Simulation summary

| crystal | space group | theory | result |
|---|---|---|---|
| BaPtCl6 | R-3m | r²SCAN+rVV10 | shortest Pt–Cl distance 2.33 Å; shortest Ba–Cl distance 3.23 Å |
| Sr2LaGaSe5 | Cmc21 | r²SCAN+rVV10 | distance to the convex hull 48 meV per atom; cohesive energy per atom 4.63 eV per atom; ρ_calc 5.14 g/cm^3 |
| Sr2InN | Cmcm | r²SCAN+rVV10 | elastic tensor component C44 34.6 GPa; elastic tensor component C55 22.1 GPa; elastic tensor component C66 20.5 GPa |
| CaNiIn2 | Cmcm | r²SCAN | avg. Bader vol. (Ca) 14.4 Å³; avg. Bader vol. (Ni) 18.9 Å³; avg. Bader vol. (In) 26.0 Å³ |
| K4PdO4 | I4/m | r²SCAN | imaginary part of the interband dielectric function at 0.5 eV 0.97; imaginary part of the interband dielectric function at 0.75 eV 0.11; imaginary part of the interband dielectric function at 1 eV 6.3; imaginary part of the interband dielectric function at 1.25 eV 7.6; imaginary part of the interband dielectric function at 1.5 eV 2.4; imaginary part of the interband dielectric function at 2 eV 6.0 |
| La2Pd3AgSi4 | P-4m2 | r²SCAN | volume per atom 18.7 A^3/atom |
| Co3Ga | Pmmn | r²SCAN | bulk modulus B0 191 GPa |
| NbV2Pt | P42/mmc | r²SCAN | hyperbolic bandwidth 0.00 eV; average interband contribution to Im(ε) in the 800–2500 nm range 64 |
| Bi3O4F | C2 | r²SCAN | volume per atom 17.6 A^3/atom |
| Nb3SeIBr3Cl3 | P3m1 | r²SCAN+rVV10 | formation enthalpy -1.30 eV per atom |
| La2WO6 | Pbca | r²SCAN shifted to the HSE06 gap | long-wavelength limit of the optical refractive index n∞ 2.11; ion-clamped dielectric constant 4.45; 589 nm refractive index 2.16; long-wavelength refractive-index anisotropy 0.009; double refraction for 589 nm light 0.013; Abbe number Vd 29 |
| Sc6InAs2Te3 | C2/m | r²SCAN | Te 5p partial density of states at the Fermi level per eV per Te atom 0.077 |
| Ni2AgGa | P4/mmm | r²SCAN | formation enthalpy -0.05 eV per atom |
| Mg4Au5Sn | P4/mmm | r²SCAN | plasma energy ħω_p 6.81 eV; root-mean-square Fermi velocity 11.1 ×10⁵ m/s; electrical resistivity times electron MFP 12.4 ×10⁻¹⁶ Ω m²; min. plasma freq. 6.29 eV; maximum plasma frequency 7.06 eV; ρλ along the most favorable axis 11.7 ×10⁻¹⁶ Ω m² |
| RaPtCm2O5 | P4/mbm | r²SCAN | distance to the convex hull 0.0 meV per atom; cohesive energy per atom 5.96 eV per atom; ρ_calc 12.1 g/cm^3; M_tot 0.00 μB per formula unit; formation enthalpy with spin-orbit coupling -2.732 eV per atom |
| NbRhIrCu | F-43m | r²SCAN | density of states at the Fermi level with spin-orbit coupling 0.19 per eV per atom; E_coh (SOC) 5.87 eV per atom |
| K2BaNb2O7 | I4/mmm | r²SCAN | bulk modulus B0 106 GPa |
| ordered Mg0.75Zn0.25Pd3 | P4/mmm | r²SCAN | nearest-neighbour spacing d(Pd–Pd) 2.73 Å; shortest Pd–Zn distance 2.73 Å; shortest Mg–Pd distance 2.77 Å |
| CaBiVO5 | P21/c | r²SCAN | magnitude of e²qQ/h at the Bi site 683 MHz; highest NQR transition frequency for Bi 113 MHz; principal EFG component Vzz at the V site 1.88 ×10²¹ V/m²; (Vxx − Vyy)/Vzz at the V site 0.86; magnitude of e²qQ/h at the V site 2.36 MHz; highest NQR transition frequency for V 0.467 MHz |
| CsGdBeF6 | P21/m | r²SCAN | principal EFG component Vzz at the Cs site 2.12 ×10²¹ V/m²; (Vxx − Vyy)/Vzz at the Cs site 0.13; magnitude of e²qQ/h at the Cs site 0.176 MHz; highest NQR transition frequency for Cs 0.038 MHz; principal EFG component Vzz at the Gd site 7.45 ×10²¹ V/m²; (Vxx − Vyy)/Vzz at the Gd site 0.84 |
| CdCo4O8 | C2/m | r²SCAN+U | avg. Bader vol. (Cd) 16.3 Å³; avg. Bader vol. (Co) 6.9 Å³; avg. Bader vol. (O) 12.7 Å³ |
| Ba6Au2O | P21/c | r²SCAN | calculated Eg 0.00 eV |
| PdZnInGa | Cm | r²SCAN | volume per atom 17.7 A^3/atom |
| Tl2(PF6)Cl | R-3m | r²SCAN | avg. Bader vol. (Tl) 32.4 Å³; avg. Bader vol. (P) 2.1 Å³; avg. Bader vol. (Cl) 34.8 Å³; avg. Bader vol. (F) 13.6 Å³ |
| C5H4O3 | P21/c | r²SCAN+rVV10 shifted to the HSE06 gap | long-wavelength limit of the optical refractive index n∞ 1.71; ion-clamped dielectric constant 2.94; 589 nm refractive index 1.75; long-wavelength refractive-index anisotropy 0.368; double refraction for 589 nm light 0.405; Abbe number Vd 27 |
| Pd2Pt3Zn3 | Immm | r²SCAN | density of states at the Fermi level with spin-orbit coupling 0.39 per eV per atom |
| Ti2CuAs3 | P-4m2 | r²SCAN | avg. Bader vol. (Ti) 10.0 Å³; avg. Bader vol. (Cu) 13.2 Å³; avg. Bader vol. (As) 21.1 Å³ |
| Ti4NiZn3 | P4/mmm | r²SCAN | elastic tensor component C11 166 GPa; elastic tensor component C12 107 GPa; elastic tensor component C13 116 GPa; elastic tensor component C33 129 GPa; elastic tensor component C44 101 GPa; elastic tensor component C66 89.0 GPa |
| Rb4NaCr3Br12 | Im-3m | HSE | maximum absolute site-projected moment within Cr spheres 3.37 μ_B |
| Na2LiVO4 | Pmn21 | r²SCAN shifted to the HSE06 gap | refractive index na at 589 nm 1.78; refractive index along the b axis at 589 nm 1.77; RI at 589 nm (along c) 1.78 |
| Na2Ba6Nb2O9(PO4)2 | P-3m1 | r²SCAN | elastic tensor component C11 154 GPa; elastic tensor component C12 58.2 GPa; elastic tensor component C13 46.6 GPa; elastic tensor component C33 194 GPa; elastic tensor component C44 43.6 GPa; elastic tensor component C14 -2.5 GPa |
| Cd2ScNbO6 | P21/c | r²SCAN | volume per atom 12.0 A^3/atom |